Simulation summary

When Bi_Si (next to 4 Hf, 4 Nb and 1 Zr) in HfZrNb2Si2 (hafnium zirconium niobium silicide) (space group I4mm, #107) (1 of 10 replaced) is calculated with v2-sregTM, the density of states within about 0.4 eV of the Fermi level is 0.469 states/eV per atom.
We ran r2SCAN+D4 on a (001)-oriented surface of KNaZnO2 (potassium sodium zinc oxide) (space group C2/c, #15) (film thickness 8.9 Å) and found that its ionization energy is 3.79 eV.
We ran GAM on P substituting for Mg in antifluorite Mg2Ge (space group Fm-3m) (1 in 16) (remark: doubtful) and found that its net spin moment of the cell is 0.333 μB and its largest spin moment on one atom is 0.009 μB.
We ran r²SCAN on Ge_Bi in Ca5Bi3 intermetallic (space group P6_3/mcm, #193) (1 of 12 replaced) and found that its density of states within about 0.4 eV of the Fermi level is 0.255 states/eV per atom.
When Ra2ZrO4 (radium zirconium oxide) (space group I4/mmm, #139) is calculated with PET-MAD-S 1.6 (machine-learned potential) (remark: without LO-TO splitting), the top optical phonon is 491 cm-1.
When CdHgZn2Se4 (cadmium mercury zinc selenide) (space group Pm, #6) is calculated with r²SCAN, the transverse speed of sound in a polycrystal is 1.847 km/s and the elastic Debye temperature is 209.2 K.
We ran r²SCAN on CsCl-type LaAg(110) surface (film thickness 10.6 Å) and found that its density of states within about 0.2 eV of the Fermi level is 0.980 states/eV per atom.
When In4S2SeTe3 (space group Imm2, #44) is calculated with PBEsol, the density of states within about 0.4 eV of the Fermi level is 0.395 states/eV per atom.